1. Al7N2P5 (space group R3m): SevenNet-l3i5 (machine-learned potential) stiffness matrix element C44 42.12 GPa, ν (Hill average) 0.326, empirical-model Hv 5.570 GPa, longitudinal wave speed c_L in a polycrystal 7.535 km/s, transverse wave speed c_T in a polycrystalline solid 3.831 km/s, elastic-constant Debye temperature T_D 491.9 K
2. MnPt8 (space group I4/mmm, no. 139), +6.75% shear, axes [100] and [001]: HISS theoretical band gap E_g 0.00 eV
3. Ru2Cu (space group P-6m2, no. 187), with the lattice vectors of Ru2Rh: DFT (r2SCAN) net spin moment 0.17 Bohr magnetons per atom
4. Ba2LaRuO6 (space group R-3), +1% uniaxial strain along [0001]: B1WC (remark: not the ground state) theoretical band gap E_g 1.89 eV